{"compound": "two-Si-coordinated N dangling bond with extra F near the interface of Si3N4 and the polar faces of GaN", "system": "2.7 Å inside the a-Si3N4 layer, measured from interface 1 with the Ga-face (0001) of GaN", "method": "HISS", "remark": "one site in one model; the site was built around H, so may be tight; a lower structure may be missing; the passivant doesn't stay bonded at the defect; the defect moves or rebonds away from this site; not checked against measurements", "passivation reaction energy relative to F2 molecules, with the Fermi level at GaN midgap (negative if exothermic) [eV]": -1.56, "passivation reaction energy (negative if exothermic) from HF, releasing 1/2 H2, Fermi level at mid-gap of GaN [eV]": 1.48}
{"compound": "adsorbate-free Ir(111)", "system": "band of the antisymmetric C-H stretch of CH2 bonded to C and Ir (one mode per cell) at the reacting site before the step ZnEt* → Zn* + Et* (earlier: ZnEt2 dissociates at its bond to Et), 1.0 nm² supercell", "method": "r2SCAN+rVV10", "average length of the bonds undergoing the stretching vibration [angstrom]": 1.095}
{"compound": "InGaZnO4 (IGZO)", "space_group": "P2/m, No. 10", "system": "(Ga_Zn–v_In) defect complex, cation-ordered structure, In site coordinated by 6 O, average distance 2.19 Å, total magnetic moment 2 μB for q = +2 and 1 μB for q = +1", "method": "DD-r2SCAN", "remark": "the same atoms are lower as another defect; such values missed their lab check", "0 K emission peak width (FWHM) for capture of a CBM electron by the +2 charge state [eV]": 0.52}
{"compound": "clean TiC(100) slab", "system": "etch step CF4(g) → CF3 (near the surface, with no covalent bond to it) + F (on 1 Ti) (CF4 breaking its C-F bond), surface unit cell of 1.21 nm²", "method": "rev-vdW-DF2//r2SCAN+rVV10", "remark": "not checked against measurements", "E(TS) − E(adsorbed state) [eV]": 1.59, "E_TS − E_separated reactants [eV]": 1.41, "reverse activation barrier, E_a,rev [eV]": 0.26, "overall barrier (largest rise from any state to a later one) [eV]": 1.59}
{"compound": "the transition state of the gas-phase ligand exchange Rh(acac)(cod) + Al(CH3)2Cl → Rh(cod)Cl + Al(acac)(CH3)2", "system": "singlet path, step 2 of 2; acac: acetylacetonate, cod: 1,5-cyclooctadiene", "method": "ωB97X-D3(BJ)", "Rh–O distance (bond broken in the reaction) [angstrom]": 2.09, "Rh-O Mayer bond order (bond broken by the reaction)": 0.24, "Al–Cl distance (bond broken in the reaction) [angstrom]": 2.38, "Al-Cl Mayer bond order (bond broken by the reaction)": 0.48, "d(Rh–Cl) for the bond formed by the reaction [angstrom]": 2.36, "Mayer bond order (MBO) of the Rh–Cl bond created during the reaction": 0.63}
{"compound": "Mo(110)-(2×1)-O (θ = 1/2, 3-fold hollow sites)", "system": "C atom (in C8H21N2Si; bonded to 3 H and C; one of 4 alike) of reacted SiH2(NEt2)2 (split into C8H21N2Si (on O) and H (on Mo)), areal coverage of 0.55 per square nanometer", "method": "r2SCAN ΔSCF on r2SCAN+rVV10 geometries", "remark": "its lab check passed, but had no case like this; other products may be lower; the hole is probably overscreened in this small cell", "BE(C 1s) relative to the Fermi edge with single-line experimental calibration [eV]": 285.00}
{"compound": "α-cristobalite SiO2(101) with 4.9 single silanols per nm²", "system": "Br atom (in a molecule with no bond to the surface; bonded to 3 F) of intact adsorbed BrF3, coverage 0.61 per nm²", "method": "PBEsol ΔSCF on r2SCAN+rVV10 geometries", "remark": "not checked against measurements; less sure, as electrons probably drifted into a level that the hole pulls down", "Br 3d5/2 core-level shift with respect to Br bound to 3 F atoms in gaseous BrF3 [eV]": -1.56}
{"compound": "Ge-for-W substitution in amorphous Ru46W28N26", "system": "averaged over the different sites", "method": "PBEsol on r2SCAN geometries", "remark": "not checked against measurements; a learned potential made the glass; only 1 site gave a value; sites were chosen for an easy hop of the host's atom", "defect-pair binding energy with a neighbouring V_W (positive: attractive, negative: repulsive) [eV]": -0.63, "difference in vacancy-mediated diffusion activation energy from W self-diffusion, taken as barrier difference less vacancy binding energy [eV]": -0.07}
{"compound": "4H-silicon carbide", "system": "(Mg_Si–Ti_Si) defect complex, 4H polytype, charge 0, spin 1, on the quasi-cubic site of Si and the quasi-cubic site of Si, about C1 symmetry, nucleus: Si with 4 C at 1.85 to 1.88 Å, 1.85 Å from the atom with the most spin", "method": "HSE06", "remark": "the ground state is unsure; the isotropic part lacks core polarization", "Si-29 contact hyperfine constant [MHz]": 15.1, "anisotropic ²⁹Si hyperfine constant b (A∥ = a + 2b) [MHz]": 0.33}
{"compound": "wurtzite AlN with 16.7% Ca and 16.7% Ti on the cation sublattice", "system": "(0001) film, 0% biaxial strain, Al32Ca8Ti8N48 SQS cell, homogeneous polarization switching via the h-BN-like structure", "method": "LDA", "remark": "the same calculation in r2SCAN+rVV10 missed its lab check; real films switch at far lower fields", "forward intrinsic coercive field (maximum-slope estimate from the switching path) [MV/cm]": 28.3, "E_c,int from the path's maximum slope, backward direction [MV/cm]": 26.6}
{"compound": "Mn in place of Co at the CoSi(001) (B20) / TiN(111) (Ti-terminated) coincidence interface", "system": "areal solute density 1/1.15 nm⁻², commensurate 6:15 surface cells, θ = 0°, ε(TiN) = 1.5%, -2.4%", "method": "PBEsol", "remark": "not checked against measurements; an idealized interface, with no sites tried inside the TiN; the interface was relaxed in a higher electronic state", "E_seg at the most stable segregation site, relative to a substitutional site in bulk CoSi (negative if bound) [eV]": -0.20}
{"compound": "borosilicate glass with four B to 15 Si (modelled as Si30B8O72)", "system": "one NH3 molecule", "method": "transition-state theory on r2SCAN on r2SCAN+rVV10 geometries", "remark": "not checked against measurements; the glass is a bond-switching model; may hold only below about 10^-2 Pa; uncertain by an order of magnitude or more; a real film may be far more permeable; in some cells a lower path may be missing", "log10 of the permeation coefficient in mol/(m·s·Pa) (low-pressure limit, 25 °C, median of 5 cells)": -30.6}
{"compound": "clean AlSb(110)", "system": "reaction AsH3(g) → AsH2* + H* (dissociative adsorption; AsH2 goes to the Al atom and H to the Sb atom) at two bonded surface atoms (bare Al and bare Sb), 1.61 nm² cell", "method": "transition-state theory on HSE06-D3(BJ)//r2SCAN+rVV10", "remark": "r2SCAN+rVV10 missed its lab check on barriers; a higher saddle may lie on the way", "log10 of the reaction rate per free site in s⁻¹ from the gas at 1 Torr and 400 °C": 1.8, "log10 of the reaction rate per free site in s⁻¹ from the gas at 1 Torr and 550 °C": 2.1, "log10 of the reaction rate per free site in s⁻¹ from the gas at 1 Torr and 700 °C": 2.2, "lg(k/s⁻¹), adsorbed state → TS, at 400 °C": 4.9, "lg(k/s⁻¹), adsorbed state → TS, at 550 °C": 6.3, "lg(k/s⁻¹), adsorbed state → TS, at 700 °C": 7.3}
{"compound": "tetragonal PbTiO3", "space_group": "P4mm", "system": "Pt on Pb's site", "method": "HSE06", "nearest-neighbour Pt–O distance, charge state +4 [angstrom]": 1.90, "off-center displacement of Pt (charge state +4) [angstrom]": 1.18, "nearest-neighbour Pt–O distance, charge state +1 [angstrom]": 1.91, "off-center displacement of Pt (charge state +1) [angstrom]": 1.31, "nearest-neighbour Pt–O distance, charge state 0 [angstrom]": 2.00, "off-center displacement of Pt (charge state 0) [angstrom]": 1.46}
{"compound": "(2×1)-reconstructed diamond(100), dimer atoms each terminated by one H", "system": "etch step (*C)2(*CH)CH + NF2(g) → (*C)2(*CH)C• + NHF2(g) (NF2• taking H), 1.01 nm² supercell", "method": "HSE06-D3(BJ)//r2SCAN+rVV10 with a ωB97M-V cluster correction", "remark": "not checked against measurements", "binding energy of the reactant to the surface (negative if bound) [eV]": -0.09, "reaction energy ΔE_r (free reactants → free products) [eV]": 1.34}
{"compound": "amorphous In-Ga-Zn-O (In:Ga:Zn = 10:1:1)", "system": "In atom (neighbours O at 2.09, 2.17, 2.19 and 2.22 Å; H at 1.74 Å; nearest metal In at 3.27 Å; 1.74 Å from the defect) at interstitial H (charge -1; as H on metal; nearest metals In at 1.7 Å, In at 2.0 Å, In at 3.1 Å, In at 3.5 Å and Ga at 3.7 Å)", "method": "LAK ΔSCF on r2SCAN geometries", "remark": "not checked against measurements; a learned potential made the glass; usually not the lowest form at this charge; without the cell's charged background, about 0.2 eV higher per unit of positive charge", "In 3d core-level shift (CLS) from the mean In binding energy in the pristine film [eV]": -0.10}
{"compound": "reaction Si3H8* → SiH3SiHSiH3* + H* on Si-terminated IrSi(011) (axes b < a < c) precovered with 2.5 CH2CHCH2 per nm²", "system": "1.57 nm² surface supercell", "method": "RPBE//rev-vdW-DF2", "remark": "the layer rearranges into a higher form than its reference, and a lower one may exist; it binds differently on the clean surface; the clean surface's value is doubtful", "change in apparent activation energy relative to the clean surface, both measured from the gas phase [eV]": 1.63}
{"compound": "encounter complex in the gas-phase protolytic reaction of Ta(CH3)3Cl2 with HI yielding Ta(CH3)2Cl2I and CH4", "system": "spin-zero state", "method": "ωB97X-D3(BJ)", "Ta–C distance (bond broken in the reaction) [angstrom]": 2.14, "Ta-C Mayer bond order (bond broken by the reaction)": 1.12, "H–I distance (bond broken in the reaction) [angstrom]": 1.61, "H-I Mayer bond order (bond broken by the reaction)": 0.96, "d(Ta–I) for the bond formed by the reaction [angstrom]": 4.33, "Mayer bond order (MBO) of the Ta–I bond created during the reaction": 0.06}
{"compound": "rock-salt lead sulfide", "system": "Gd_Pb", "method": "r2SCAN+rVV10 with HSE06 band edges", "remark": "a further charge may be stable; this method missed its lab check", "q_max (stable charge states) [e]": 1, "lowest thermodynamically stable charge state [e]": 0.00}
{"compound": "Al(CH3)2F* → Al(CH3)2* + F* on Pt(111)", "method": "optB88-vdW//rev-vdW-DF2", "remark": "the same calculation in rev-vdW-DF2 missed its lab check; a bond is so stretched that an adsorbate may be little more than its pieces; the barrier may be far too high, as the path may not begin at the reactant's lowest pose; a reactant or product has no intact minimum", "energy barrier for the surface reaction from the adsorbed initial state [eV]": 1.63}
{"compound": "clean (110) facet of InAs", "system": "etch step CH2F2(g) → CH2F (on 1 As) + F (on 1 In) (CH2F2 breaking its C-F bond), 1.57 nm² supercell", "method": "r2SCAN+rVV10", "remark": "its k-points omit Γ, so the gap may be too wide", "E_HOMO − E_vac of the slab before reaction [eV]": -5.40, "energy of the lowest unoccupied state of the initial slab, referenced to vacuum [eV]": -3.72}
{"compound": "amorphous In-Ga-Zn-O (In:Ga:Zn = 1:1:4)", "system": "O atom (bonded to 1 In, 1 Ga and 1 Zn; 3.42 Å from the defect) at interstitial H (charge -1; as a hydroxyl; nearest metals Zn at 2.4 Å, Ga at 2.6 Å, Zn at 2.6 Å, Ga at 2.7 Å and Zn at 2.8 Å)", "method": "HSE06 on r2SCAN geometries", "remark": "such values missed their lab check; a learned potential made the glass; the structure isn't a minimum in HSE06; it may ionize in a larger cell; metals trap two of the electrons, and in HSE06 such forms are almost never as stable as charge +1; includes a lasting rearrangement of the glass", "NQCC C_Q for ¹⁷O [MHz]": 5.37}
{"compound": "amorphous In-Ga-O with In:Ga = 2:1", "system": "O atom (neighbours In at 2.07 Å (which has 5 O), In at 2.11 Å (7 O), In at 2.27 Å (7 O), In at 2.42 Å (6 O)), non-defective cell, melt-quench realization 5, spectrum broadened by 1 eV, photon energies calibrated using the experimental ZnO peak", "method": "LAK with a full core hole on r2SCAN geometries", "remark": "not checked against measurements; a learned potential made the glass", "cross section at the 1st of 4 maxima in the O K-edge NEXAFS spectrum [Mb]": 0.87, "O K-edge XAS intensity at the top of peak 2 of 4 (as a cross section) [Mb]": 0.66, "O K-edge XANES peak cross-section (peak 3 of 4) [Mb]": 0.77, "photoabsorption cross-section σ at O K-edge peak 4 of 4 [Mb]": 0.50}
{"compound": "adsorbate-free Rh(111)", "system": "loss peak (mostly the antisymmetric deformation of CH3 bonded to N) in the infrared difference spectrum (after less before, reacting groups only, field normal to the surface, 20 cm-1 line width) of the step NMe2* + H* → HNMe2 (earlier: HNMe2 dissociates at a bond to H), 1.0 nm² supercell", "method": "r2SCAN+rVV10", "remark": "not checked against measurements; the product may have lower forms", "magnitude of the negative IR difference peak per cell, as the intensity of one line of equal height [km/mol]": 4.0}